Q: What does PBEsol give for platinum in I4/mmm, no. 139?
A: The density of states N(E) averaged over approximately EF ± 0.2 eV is 1.097 states/eV per atom, the average vF is 6.693 10⁵ m/s, the Voigt–Reuss–Hill shear modulus is 73.87 GPa, the VRH-averaged elastic modulus E is 203.8 GPa, the C11 is 308.9 GPa and the C12 is 292.8 GPa.
Measurements on Pt (Fm-3m) find a shear modulus of 64 GPa (approximate, sample dependent) and a Young's modulus of 170 GPa (polycrystal, wire).